crystal & system & method & remark & result \\
\hline
step in which adsorbed AlCl3 and adsorbed ScCl3 react to give adsorbed AlCl4 and adsorbed ScCl2 on Al/Sc-terminated Al3Sc(111) & - & r²SCAN+rVV10//rev-vdW-DF2 & this method puts whole depositions too far uphill & reaction energy (each species adsorbed separately) 1.32 eV \\
CHCHCCCH$_{2}$CHC* + O* → CCHCH$_{2}$CCCHC* + OH* step on the (111) surface of Ir & - & RPBE//rev-vdW-DF2 & not checked against measurements & reaction energy (each species adsorbed separately) 0.52 eV \\
the reaction CHNH2* → CNH2* + H* on Hf/N-terminated HfN(100) & - & rev-vdW-DF2 & not checked against measurements; the program warned about an electronic state & reaction energy (each species adsorbed separately) 0.41 eV \\
reaction Hf(CH3NCH2)(N(CH3)2)* → Hf(N(CH3)2)* + CH3NCH2* on Si-terminated HfSi(210) (axes b < c < a) & - & rev-vdW-DF2 & this method puts whole depositions too far uphill & reaction energy (each species adsorbed separately) 1.18 eV \\
the reaction cyclo[C(C(C)(CH2))CH(O)CHC(C)CHCH]* → cyclo[C(C(C)(CH2))CH(O)CC(C)CHCH]* + H* on Ru(0001) & - & optB88-vdW//rev-vdW-DF2 & not checked against measurements & reaction energy (each species adsorbed separately) 0.92 eV \\
the reaction Al(CH3)F* → AlF* + CH3* on Al/Ni-terminated NiAl(110) & - & RPBE//rev-vdW-DF2 & this method puts whole depositions too far uphill & reaction energy (each species adsorbed separately) 0.88 eV \\
fragmentation of surface-bound COH into surface-bound OH and a carbon adatom on the (001) face of beta-Mo$_{2}$N terminated by molybdenum and nitrogen & - & rev-vdW-DF2 & not checked against measurements & reaction energy (each species adsorbed separately) -1.42 eV \\
α-cristobalite SiO2(101) with 4.9 single silanols per nm² & reaction O-Zr(C5H5)(NMe2)2* + O3 → O-Zr(NMe2)2(C5H5O3)* (oxidant's insertion; following O-H* + ZrCp(NMe2)3 → O-Zr(C5H5)(NMe2)2* + HNMe2; the grafted Zr is bonded to one O of the surface), 1.63 nm² cell & HSE06-D3(BJ)//r²SCAN+rVV10 & not checked against measurements & reaction energy (from the separated reactants to the product) -0.86 eV \\
carbon-doped oxide (SiCOH) with one CH3 per Si (amorphous Si$_{22}$C$_{22}$O$_{33}$H$_{66}$ model) & reaction Si-O + HCl → Si-Cl + H-O of one molecule with one Si-O bond, minimum encountered when sampling such bonds & r²SCAN+rVV10 & this method missed its lab check on reaction energies; the glass is a bond-switching model & reaction energy (from the free gas and the empty glass, negative if favourable) -0.32 eV \\
monoclinic-phase HfO$_{2}$($\bar{1}$11) with no adsorbates & reaction Hf(NMe2)3* → Hf(NMe2)2* + NMe2* (further dissociation; following Hf(NMe2)4 → Hf(NMe2)3* + NMe2*; the grafted Hf is bonded to three O of the surface), surface supercell of 1.31 nm² & RPBE//r²SCAN+rVV10 & not checked against measurements & reaction energy 1.41 eV \\
bond scission of adsorbed CH$_{2}$C(O)CHC(C)O that gives CHC(O)CHC(C)O* and H* on molybdenum (111) & - & RPBE//rev-vdW-DF2 & not checked against measurements & reaction energy (each species adsorbed separately) 0.16 eV \\
a-Si$_{3}$N$_{4}$ with an areal density of 4.3 per nm² for NH$_{2}$ and 4.3 per nm² for NH & reaction [CH3O3S]* + MoO2Cl2 → Cl* + [CH3O3S]MoO2Cl at a full inhibitor layer of methanesulfonic acid (bound by MeSO3H + NH2* → CH3SO3* + NH3; 3.4 per nm²), supercell area of 1.16 nm² & HSE06-D3(BJ)//r²SCAN+rVV10 & not checked against measurements; its edge-sharing tetrahedra may be unusually reactive; one patch of a glass that a learned potential made; the slab has a lower form & reaction energy (from the separated reactants to the adsorbed products) -0.18 eV; reaction energy (from the separated reactants to the separated products) 0.86 eV \\
dissociation of adsorbed SiClN(CH$_{3}$)$_{2}$ into adsorbed N(CH$_{3}$)$_{2}$ and SiCl on the Si-terminated NiSi$_{2}$(111) surface & - & optB88-vdW//rev-vdW-DF2 & not checked against measurements & reaction energy (each species adsorbed separately) 0.23 eV \\
W native oxide, modeled as a-WO$_{3}$ with 4.1 OH/nm² & reaction SiMe3(NMe2) → SiC5H15N(H)* (in which the surface's O-H bond parts, with what it took from the surface in brackets; SiMe3(NMe2) = (dimethylamino)trimethylsilane), supercell area of 1.46 nm² & rev-vdW-DF2//r²SCAN+rVV10 & not checked against measurements; one patch of a glass that a learned potential made & reaction energy (from the separated reactants to the adsorbed products) -1.56 eV \\
otherwise clean 1 ML Ge/Si(001)-(2×1) & reaction SiH2Cl* → SiHCl* + H* (decomposition of an adsorbed fragment; the group's H moves to a surface Ge atom that is three or more bonds from its site, and its Si atom bonds to a surface Ge atom that is three or more bonds from its site) at the two atoms of one dimer (Ge-SiH2Cl and Ge-Cl), surface supercell of 2.36 nm² & r²SCAN+rVV10 & not checked against measurements; a state with two lone dangling bonds may have a lower, spin-polarized form; other bonds change too & reaction energy 1.30 eV \\
the reaction Al(C2H5)(CH3)* → Al(C2H5)* + CH3* on Al-terminated Al3Ta(110) & - & rev-vdW-DF2 & this method puts whole depositions too far uphill & reaction energy (each species adsorbed separately) 0.28 eV \\
clean (110) surface of tungsten & reaction C3H7Si* → C3H7* + Si* at a full inhibitor layer of trichloro(propyl)silane (bound by Si(nPr)Cl3 → SiC3H7* + 3 Cl*; 1.3 per nm²), supercell area of 1.48 nm² & optB88-vdW//r²SCAN+rVV10 & r2SCAN+rVV10 missed its lab check on layers' densities and losses; the products may lie far above their lowest places & reaction energy (to the adsorbed products) 1.30 eV \\
I transfer from adsorbed cyclo[CH(SiI$_{3}$)CHCHCHCH] to the Si-terminated IrSi(011) surface (indexed with b < a < c) to form adsorbed cyclo[CH(SiI$_{2}$)CHCHCHCH] & - & RPBE//rev-vdW-DF2 & not checked against measurements & reaction energy (each species adsorbed separately) -1.28 eV \\
the reaction H2* → 2 H* on Rh(111) precovered with 7.9 H per nm² & 1.01 nm² cell & rev-vdW-DF2 & not checked against measurements & reaction energy (each species adsorbed separately) -0.54 eV \\
clean (111) surface of copper & reaction SiH2I2 → SiHI2* + H* at a full inhibitor layer of butanethiol (bound by BuSH → C4H9S* + ½ H2; 6.1 per nm²), supercell area of 1.48 nm² & optB88-vdW//r²SCAN+rVV10 & not checked against measurements; other bonds change too; the inhibitors move aside, over an unknown barrier & reaction energy (from the separated reactants to the adsorbed products) 1.94 eV \\
the reaction Co(NO)* → Co* + NO* on Si-terminated CoSi2(111) & - & RPBE//rev-vdW-DF2 & this method puts whole depositions too far uphill & reaction energy (each species adsorbed separately) 1.38 eV \\
surface reaction BN_ad → B_ad + N_ad on the Ni termination of δ-Ni$_{2}$Si(100) (unit cell with b < a < c) & - & optB88-vdW//rev-vdW-DF2 & not checked against measurements & reaction energy (each species adsorbed separately) 1.20 eV \\
HCHO(ads) → HCO(ads) + H(ads) on Al-terminated RuAl(100) & - & r²SCAN+rVV10//rev-vdW-DF2 & not checked against measurements & reaction energy (each species adsorbed separately) 0.73 eV \\
the reaction Al(N(CH3)2)(CH3)* → Al(CH3)* + N(CH3)2* on Al-terminated Al3Ti(110) & - & RPBE//rev-vdW-DF2 & this method puts whole depositions too far uphill & reaction energy (each species adsorbed separately) 0.17 eV \\
fluorosilicate glass (SiOF) with 7% F (modelled as Si36F8O68) & reaction Si-F + HBr → Si-Br + HF of one molecule with one Si-F bond, at one 1.59 Å bond picked for a low transition state, with the attacked Si bonded to 1 F and 3 O, and the leaving F to 1 Si & rev-vdW-DF2 on r²SCAN+rVV10 geometries & the same calculation in r2SCAN+rVV10 missed its lab check on reaction energies; the glass is a bond-switching model & reaction energy (from the free gas and the empty glass, with the by-product removed to the gas, negative if favourable) 0.47 eV \\
the reaction CHNH* → CH* + NH* on Si-terminated C49-TiSi2(021) (axes a < c < b) & - & RPBE//rev-vdW-DF2 & not checked against measurements & reaction energy (each species adsorbed separately) -1.04 eV \\
surface reaction CH$_{3}$NH(a) → CH$_{2}$NH(a) + H(a) on the Si termination of hexagonal MoSi$_{2}$(10$\bar{1}$1) & - & rev-vdW-DF2 & not checked against measurements & reaction energy (each species adsorbed separately) 0.18 eV \\
SiOCN (amorphous, 11 at% H, model formula Si$_{40}$O$_{40}$N$_{18}$C$_{10}$H$_{14}$) & reaction Si-C + H2 → Si-H + H-C of one molecule with one Si-C bond, for one 1.98 Å Si–C bond selected for low product energy, attacked Si coordinated by 3 O and 1 C, leaving C by 2 H and 2 Si, at 101°, 102° and 140° to the breaking bond & r²SCAN+rVV10 & this method missed its lab check on reaction energies; the glass is a bond-switching model & reaction energy (from the free gas and the empty glass, negative if favourable) -2.11 eV \\
HCHO* → CH$_{2}$* + O* step on the Si-terminated PtSi(011) slab (axes b < a < c) & - & r²SCAN+rVV10//rev-vdW-DF2 & not checked against measurements; the surface itself rearranges & reaction energy (each species adsorbed separately) 0.14 eV \\
Si$_{2}$Cl$_{6}$(ads) → 2 SiCl$_{3}$(ads) on NbSi$_{2}$(10$\bar{1}$2) with Si termination & - & RPBE//rev-vdW-DF2 & not checked against measurements & reaction energy (each species adsorbed separately) -0.58 eV \\
Ge(111) surface with its remaining dangling bonds terminated by H & reaction CH3* + H* → CH4(g) (recombinative desorption) at two neighbouring top atoms (Ge-CH3 and Ge-H), surface supercell of 1.25 nm² & rev-vdW-DF2//r²SCAN+rVV10 & not checked against measurements & reaction energy (to the separated products) 0.88 eV; reaction energy (to the adsorbed products, before desorption) 0.73 eV; desorption energy of the gaseous product 0.15 eV \\
MoOCl$_{3}$(ads) → MoOCl$_{2}$(ads) + Cl(ads) on Si-terminated Mo$_{3}$Si(110) & - & r²SCAN+rVV10//rev-vdW-DF2 & this method puts whole depositions too far uphill & reaction energy (each species adsorbed separately) -0.18 eV \\